Crystal, Case, Functional, Remark, Energy of reaction for ligand uptake [eV]
"fluorinated anatase TiO2(101), with 10.3 F per nm²", "reaction Ti* + F* + SiI4(g) → TiI* + SiFI3(g) at a top Ti atom (originally bonded to 4 O and 2 F), 1.16 nm² cell", ωB97M-V//r2SCAN+rVV10, not checked against measurements, -0.26
GaN(0001) with 75 % F coverage relative to top-layer Ga, "reaction Ga(NMe2)2* + F* + Ga(NMe2)3(g) → Ga(NMe2)3* + GaF(NMe2)2(g) at a top Ga atom (originally bonded to 3 N and 3 F), 1.40 nm² surface cell", HSE06-D3(BJ)//r2SCAN+rVV10, not checked against measurements; a state may be metastable; includes a rearrangement of the surface; the polar slab has an unscreened field, 0.88
β-ZrF4(100) with one added ZrF4 unit, "reaction Zr* + F* + HI(g) → ZrI* + HF(g) at the added Zr atom (originally bonded to 6 F), 1.54 nm² cell", RPBE//r2SCAN+rVV10, not checked against measurements, 0.46
Ni(111) + adatom, "reaction Ni(CO)2* + CO(g) → Ni(CO)3* at the added Ni atom (originally bonded to 3 Ni), 1.30 nm² surface cell", RPBE//r2SCAN+rVV10, not checked against measurements; a ligand lies nearer to the terrace than to the adatom; a state may be metastable, -0.97